Calculated properties

A pair made of a W-on-Hf substitution and a F-on-O substitution (W$_\text{Hf}$–F$_\text{O}$) in HfZrO$_{4}$ (Pc) (polar orthorhombic phase, Hf and Zr in alternate (001) planes, charge 0, spin 3/2, on the O site with 2 Hf and 1 Zr at a mean 2.11 Å, about C1 symmetry, nucleus: O with 1 Hf at 2.04 Å and 2 Zr at 2.04 to 2.15 Å, 2.8 Å from the atom with the most spin) was studied in r2SCAN on HSE06 geometries, where its oxygen-17 quadrupole coupling constant (QCC) equals -1.03 MHz and its integrated spin magnetization in the atom's Voronoi volume equals 0.040 electrons.
A Cu-on-Ge substitution (Cu$_\text{Ge}$) in rutile GeO$_{2}$ (net spin moment: 4 μB for charge +1, 3 μB for charge 0) was studied in HSE (remark: such values missed their lab check), where its effective phonon energy ħΩ in charge state +1, along the +1/0 configuration coordinate equals 36 meV, its lattice relaxation energy in charge state 0, starting from the relaxed structure of charge state +1 equals 1.11 eV, its HR factor, q = 0, starting at the q = +1 geometry equals 23, its effective phonon energy ħΩ in charge state 0, along the +1/0 configuration coordinate equals 41 meV and its photoluminescence linewidth at 0 K for recombination of a conduction-band electron with the defect in charge state +1 equals 0.56 eV.
A pair made of a Lu-on-Hf substitution and a F-on-O substitution (Lu$_\text{Hf}$–F$_\text{O}$) in monoclinic HfO$_{2}$ (3-fold Hf-coordinated O site, mean distance 2.08 Å, total magnetic moment 1 μB for q = +1 and 0 μB for q = 0) was studied in HISS (remark: such values missed their lab check), where its effective phonon energy ħΩ in charge state +1, along the +1/0 configuration coordinate equals 26 meV, its lattice relaxation energy in charge state 0, starting from the relaxed structure of charge state +1 equals 1.49 eV, its HR factor, q = 0, starting at the q = +1 geometry equals 46, its effective phonon energy ħΩ in charge state 0, along the +1/0 configuration coordinate equals 28 meV and its photoluminescence linewidth at 0 K for recombination of a conduction-band electron with the defect in charge state +1 equals 0.55 eV.
Within r2SCAN+rVV10, the reaction N-H* + SnMe(NMe2)3 → N-SnMe(NMe2)2* + HNMe2 (first ligand exchange) on β-Si$_{3}$N$_{4}$(0001) functionalized with 6.0 NH$_{2}$ and 6.0 NH per square nanometer (1.50 nm² supercell) is found to have a TS bond length of the new H-N bond of 1.27 Å, a TS bond length of the new Sn-N bond of 2.38 Å, a TS bond length of the scissile N-H bond of 1.34 Å, a TS bond length of the scissile Sn-N bond of 2.24 Å and a lower bound on the imaginary frequency of the transition state of 1118 1/cm.